Simulation summary

crystal  system  theory  result
encounter complex of YCl3 and (CH3)2NNH2 in the gas-phase protolysis yielding Y(CH3N(CH3)NH)Cl2 and HCl  S = 0  ωB97X-D3(BJ)  r_Y–Cl (bond cleaved in the reaction) 2.49 Å; MBO(Y–Cl) for the bond broken during the reaction 0.88; r_H–N (bond cleaved in the reaction) 1.02 Å; MBO(H–N) for the bond broken during the reaction 0.95; Y–N distance (bond formed in the reaction) 2.38 Å; Mayer bond order of the new Y–N bond made by the reaction 0.54
gas-phase reaction between YCl3 and SiCl2 yielding the insertion product Y(SiCl3)Cl2  -  ωB97X-D3(BJ)  length of the first reactant's yttrium–chlorine bond undergoing reaction 2.43 Å; Mayer's bond order for the reacting yttrium-chlorine bond in the first-listed reactant 1.02; q(Y) (Hirshfeld, reactant 1) 0.87 e